* tetragonal CuGaSi₂As₄ in I4̄2m, neutral vacancy on the Cu sublattice (V_Cu): r²SCAN total magnetic moment difference (cell with one vacancy minus perfect cell) 0.00 Bohr magnetons
* triclinic Pb₂Sc₄HfO₁₂ in P1̄, neutral vacancy on the O sublattice (V_O): r²SCAN total magnetic moment difference (cell with one vacancy minus perfect cell) 0.00 Bohr magnetons